{"compound": "monoclinic ordered In0.25Ga0.75Se", "space_group": "Cm, No. 8", "method": "PET-OMat-S+D3(BJ) (machine-learned potential)", "remark": "without LO-TO splitting", "highest phonon wavenumber at q = 0 (without LO–TO splitting) [cm⁻¹]": 285}
{"compound": "InAlO3", "space_group": "Cc", "method": "PBEsol", "remark": "without LO-TO splitting", "highest phonon wavenumber at q = 0 (without LO–TO splitting) [cm⁻¹]": 798}
{"compound": "orthorhombic CoPt2Ni", "space_group": "Pmmm, No. 47", "method": "PBE", "remark": "without LO-TO splitting", "highest phonon wavenumber at q = 0 (without LO–TO splitting) [cm⁻¹]": 224}
{"compound": "monoclinic Al4GeO8", "space_group": "C2/m, No. 12", "method": "SevenNet-0 (machine-learned potential)", "remark": "without LO-TO splitting", "highest phonon wavenumber at q = 0 (without LO–TO splitting) [cm⁻¹]": 842}
{"compound": "Sb4S3Te3", "space_group": "Cm", "method": "PET-MAD-S 1.6+D3(BJ) (machine-learned potential)", "remark": "without LO-TO splitting", "highest phonon wavenumber at q = 0 (without LO–TO splitting) [cm⁻¹]": 259}
{"compound": "CrNb2CN2", "space_group": "Immm", "method": "SevenNet-l3i5 (machine-learned potential)", "remark": "without LO-TO splitting", "highest phonon wavenumber at q = 0 (without LO–TO splitting) [cm⁻¹]": 606}
{"compound": "trigonal AgInSn", "space_group": "P3m1, No. 156", "method": "PET-OMAD-S (machine-learned potential)", "remark": "without LO-TO splitting", "highest phonon wavenumber at q = 0 (without LO–TO splitting) [cm⁻¹]": 138}
{"compound": "orthorhombic ordered In0.6Ga0.4P0.2As0.8", "space_group": "Imm2, No. 44", "method": "PBE", "remark": "without LO-TO splitting", "highest phonon wavenumber at q = 0 (without LO–TO splitting) [cm⁻¹]": 308}
{"compound": "Fe5Ni", "space_group": "R-3m", "method": "MEAM (force field)", "remark": "without LO-TO splitting", "highest phonon wavenumber at q = 0 (without LO–TO splitting) [cm⁻¹]": 298}
{"compound": "Al2NP", "space_group": "R3m", "method": "PET-OMAD-S (machine-learned potential)", "remark": "without LO-TO splitting", "highest phonon wavenumber at q = 0 (without LO–TO splitting) [cm⁻¹]": 646}
{"compound": "tetragonal Li4BaN2", "space_group": "I4_1/amd, No. 141", "method": "PET-OMat-S (machine-learned potential)", "remark": "without LO-TO splitting", "highest phonon wavenumber at q = 0 (without LO–TO splitting) [cm⁻¹]": 641}
{"compound": "monoclinic IrCoGe2", "space_group": "P2_1, No. 4", "method": "PET-OMat-S (machine-learned potential)", "remark": "without LO-TO splitting", "highest phonon wavenumber at q = 0 (without LO–TO splitting) [cm⁻¹]": 282}
{"compound": "tetragonal RuCuAl4", "space_group": "I422, No. 97", "method": "PET-MAD-S 1.6 (machine-learned potential)", "remark": "without LO-TO splitting", "highest phonon wavenumber at q = 0 (without LO–TO splitting) [cm⁻¹]": 394}
{"compound": "monoclinic Ba2Bi2O2Se3", "space_group": "C2/m, No. 12", "method": "SevenNet-l3i5 (machine-learned potential)", "remark": "without LO-TO splitting", "highest phonon wavenumber at q = 0 (without LO–TO splitting) [cm⁻¹]": 514}
{"compound": "Ga2AlAsSb2", "space_group": "Imm2", "method": "MACE-MPA-0 (machine-learned potential)", "remark": "without LO-TO splitting", "highest phonon wavenumber at q = 0 (without LO–TO splitting) [cm⁻¹]": 304}
{"compound": "tetragonal Fe2CoNi", "space_group": "P4/mmm, No. 123", "method": "MACE-MPA-0 (machine-learned potential)", "remark": "without LO-TO splitting", "highest phonon wavenumber at q = 0 (without LO–TO splitting) [cm⁻¹]": 248}